Within transition-state theory on ωB97M(2)//PBE0-D3(BJ), the gas-phase reaction Ir(iPr-amd)(chd) + H2 → IrH(chd) + HiPr-amd (chd: 1,3-cyclohexadiene, iPr-amd: N,N'-diisopropylacetamidinato) (remark: not checked against measurements; the saddle lies below the separated products; oxidative addition wasn't searched) is found to have a log10(k′/s⁻¹), with k′ the pseudo-first-order rate constant at 100 Pa co-reactant and 400 °C of -2.1.